{"compound": "NiCo₃Si₈", "space_group": "No. 65", "system": "gold replacing cobalt (site 1 of 2), 1 in 6", "method": "DFT-LDA", "electronic DOS in a window of about ±0.4 eV centered on the Fermi energy [states/eV per atom]": 0.209}
{"compound": "D022 Al₃V", "system": "tantalum replacing vanadium, 20% Ta", "method": "r²SCAN+SOC", "electronic DOS in a window of about ±0.4 eV centered on the Fermi energy [states/eV per atom]": 0.192}
{"compound": "Sr₃RbAsSe₂", "space_group": "No. 123", "system": "tin replacing arsenic, 1 in 4", "method": "DFT (PBEsol)", "electronic DOS in a window of about ±0.4 eV centered on the Fermi energy [states/eV per atom]": 0.331}
{"compound": "Pt₂SnSe₆", "space_group": "No. 148", "system": "neutral antisite selenium on the tin sublattice, 36-atom cell", "method": "optB88-vdW", "electronic DOS in a window of about ±0.4 eV centered on the Fermi energy [states/eV per atom]": 0.202}
{"compound": "PbBe₂LiGe", "space_group": "No. 129", "system": "arsenic replacing germanium, 1 in 6", "method": "DFT (PBE)", "electronic DOS in a window of about ±0.4 eV centered on the Fermi energy [states/eV per atom]": 0.199}
{"compound": "PdNiSi2", "space_group": "P21/m", "system": "neutral Ni interstitial, 32-atom cell", "method": "r2SCAN meta-GGA", "electronic DOS in a window of about ±0.4 eV centered on the Fermi energy [states/eV per atom]": 0.303}
{"compound": "WRu₂N₃", "space_group": "No. 156", "method": "DFT (PBEsol)", "electronic DOS in a window of about ±0.4 eV centered on the Fermi energy [states/eV per atom]": 0.599}
{"compound": "FeS", "system": "2D slab", "method": "DFT (PBE)", "electronic DOS in a window of about ±0.4 eV centered on the Fermi energy [states/eV per atom]": 0.579}
{"compound": "LaPd2Ge2", "space_group": "I4/mmm", "method": "RPBE", "electronic DOS in a window of about ±0.4 eV centered on the Fermi energy [states/eV per atom]": 0.571}
{"compound": "Au₃Na₃Sb₂", "space_group": "No. 166", "method": "DFT (PBE)", "electronic DOS in a window of about ±0.4 eV centered on the Fermi energy [states/eV per atom]": 0.104}
{"compound": "Si4C3Ge", "space_group": "Amm2", "system": "neutral Si vacancy (next to 4 C), 48-atom cell", "method": "GFN1-xTB (tight binding)", "electronic DOS in a window of about ±0.4 eV centered on the Fermi energy [states/eV per atom]": 0.233}
{"compound": "SnGe₂", "space_group": "No. 164", "system": "phosphorus replacing germanium (next to 4 Ge), 1 in 16", "method": "r²SCAN+rVV10", "electronic DOS in a window of about ±0.4 eV centered on the Fermi energy [states/eV per atom]": 0.123}
{"compound": "Cu", "space_group": "No. 225", "system": "manganese substitutional, 1 in 27", "method": "optB88-vdW", "electronic DOS in a window of about ±0.4 eV centered on the Fermi energy [states/eV per atom]": 0.337, "spin polarization around the Fermi energy [%]": -19.63, "M_tot per cell [μ_B]": 3.352, "largest local magnetic moment (spin contribution) [μ_B]": 3.389}
{"compound": "GeIn₂Te₄", "space_group": "No. 160", "system": "bromine replacing tellurium (next to 3 Ge and 3 In), 25% Br", "method": "DFT-LDA", "electronic DOS in a window of about ±0.4 eV centered on the Fermi energy [states/eV per atom]": 0.333}
{"compound": "Hf2Ti3N5", "space_group": "Immm", "system": "Se substituting for N (next to 6 Ti), 10% Se", "method": "DFT-LDA", "electronic DOS in a window of about ±0.4 eV centered on the Fermi energy [states/eV per atom]": 0.378}
{"compound": "VZr₃Hf₂N₆", "space_group": "No. 5", "method": "r2SCAN meta-GGA", "electronic DOS in a window of about ±0.4 eV centered on the Fermi energy [states/eV per atom]": 0.371}
{"compound": "NbWMo2Se8", "space_group": "Pmm2", "system": "As substituting for Se (site 1 of 4), 1 in 16", "method": "DFT-LDA", "electronic DOS in a window of about ±0.4 eV centered on the Fermi energy [states/eV per atom]": 0.333}
{"compound": "MoTiS₄", "space_group": "No. 187", "system": "phosphorus replacing sulfur (next to 3 Ti), 1 in 16", "method": "r²SCAN+D3(BJ)", "electronic DOS in a window of about ±0.4 eV centered on the Fermi energy [states/eV per atom]": 0.176}
{"compound": "Si3CGe2", "space_group": "I-4m2", "method": "vdW-DF-cx", "remark": "doubtful", "electronic DOS in a window of about ±0.4 eV centered on the Fermi energy [states/eV per atom]": 0.117}
{"compound": "MoSeTe", "space_group": "No. 6", "system": "bromine replacing selenium (site 1 of 4), 1 in 8", "method": "r²SCAN+D3(BJ)", "electronic DOS in a window of about ±0.4 eV centered on the Fermi energy [states/eV per atom]": 0.291}
{"compound": "NbZrN₂", "space_group": "No. 187", "method": "rSCAN", "electronic DOS in a window of about ±0.4 eV centered on the Fermi energy [states/eV per atom]": 0.374}
{"compound": "InBP₂", "space_group": "No. 160", "system": "silicon replacing phosphorus (3-fold site), under -1% of biaxial strain in the (0001) plane (on the ordered crystal's own axes), 1 in 14", "method": "PBE+D3", "electronic DOS in a window of about ±0.4 eV centered on the Fermi energy [states/eV per atom]": 0.122}
{"compound": "Al₄CuRu", "space_group": "No. 166", "system": "neutral antisite copper on the ruthenium sublattice, 24-atom cell", "method": "r2SCAN meta-GGA", "electronic DOS in a window of about ±0.4 eV centered on the Fermi energy [states/eV per atom]": 0.381}
{"compound": "W4MoN5", "space_group": "P-6m2", "system": "O substituting for N (site 1 of 3), 1 in 20", "method": "DFT (PBEsol)", "electronic DOS in a window of about ±0.4 eV centered on the Fermi energy [states/eV per atom]": 0.519}